| Compound | Symmetry | Method | States at the Fermi level [per eV per atom] |
|---|---|---|---|
| Ba6Pt3Ag | P21/m | r2SCAN | 0.64 |